With PET-MAD-S 1.6 (machine-learned potential), we obtain for orthorhombic TaTiZr4N6 (Amm2) ((100) biaxial strain, ε = -2%) an energy relative to the unstrained cell of 15.84 meV/atom and a mean in-plane stress, positive in tension of -11.65 GPa.
With hybrid DFT (HSE06), we obtain for trigonal Ni3Hf2Si4 (P-3m1) (lattice fixed to that of Ti2Ni3Si4) a density of states within about 0.2 eV of the Fermi level of 0.297 states/eV per atom.
Calculations on trigonal Cu5Rh (P-3m1) with DFT (r2SCAN) yield a density of states within about 0.2 eV of the Fermi level of 0.529 states/eV per atom.
With rev-vdW-DF2, we obtain for hexagonal manganese disulphide (P6_3mc) (+−+− spin arrangement) a mean distance to the nearest neighbour of 2.322 Å.
With DFT (PBEsol), we obtain for tetragonal Ag2Pt9Cr (P4/mmm) a volume of 15 Å³ per atom.
Calculations on monoclinic HfAg2Ba2S5 (C2/m) with DD-RSH-CAM+SOC yield a theoretical smallest direct gap of 1.980 eV.
With DFT (PBEsol), we obtain for tetragonal Al3PtRu2 (P4/mmm) (P = 20 GPa) a volume of 12 Å³ per atom.
With DFT (PBEsol), we obtain for rhombohedral RhCs3F6 (R-3) a volume of 21 Å³ per atom.